bare TiN(100) surface, Mo(CO)6 adsorbed on a full inhibitor layer of 3-hexyne (bound by hexyne → C6H9* + ½ H2; 2.8 per nm²), less one molecule per cell,, in-plane cell area 1.78 nm² | r2SCAN+rVV10 | nearest-neighbor distance from the molecule's O to surface Ti 2.13 angstrom | nearest-neighbor distance from the molecule's C to surface Ti 2.18 angstrom | Δz of the precursor's Mo from the undisturbed layer's top heavy atom, positive above it -0.9 angstrom | q_Bader of the adsorbed molecule -1.29 e